First-principles data

formula	symmetry	system	method	remark	result
RhCuAl<sub>4</sub>	I422	Au substitutional on Rh, 1 in 4	PBEsol	-	ΔE<sub>sub</sub> 1.46 eV
AuCu2AsSe4	P-42m	-	PET-OMat-S (machine-learned potential)	-	E<sub>f</sub> -0.07 eV per atom
AgAl3	R-3m	(010) surface, 7.2 Å film	PBEsol	-	D(E) averaged from about 0.2 eV below to about 0.2 eV above E<sub>F</sub> 0.303 states/eV per atom
CdS	-	thin (110)-oriented layer, about 10 Å thick, with O for the outermost S	HSE06@PBE	-	conduction band minimum below the vacuum level 4.47 eV
PtPdTe2Se2	P3m1	neutral Te vacancy (site 4 of 4), 36-atom cell, from the pure elements	vdW-DF2	doubtful: it includes the strain energy of another functional's geometry	formation energy E<sub>f</sub> -0.42 eV
Ni	Fm-3m	(110) surface, 7.3 Å film	PBEsol	-	mean nearest-neighbour distance 2.363 Å; slab thickness d between the centres of the outermost atoms 5.924 Å; closest atom–atom distance 2.349 Å
Ga<sub>2</sub>AsN	Cm	-	PBEsol	-	lattice parameter a 6.218 Å; lattice parameter b 10.68 Å; lattice constant c 5.832 Å; density ρ 5.872 g/cm^3; mean nearest-neighbour distance 2.085 Å; β angle of the conventional unit cell 90.08 degrees
Mn<sub>3</sub>Pd<sub>3</sub>Si<sub>2</sub>Ge	P-6	-	LDA	-	magnetic moment per atom 1.00 μB per atom